Q: What does DFT-LDA give for C$_{18}$Br$_2$F$_{10}$N$_2$S$_2$ [P2$_1$/c] (under 8 GPa pressure)?
A: The calculated electronic band gap is 1.71 eV.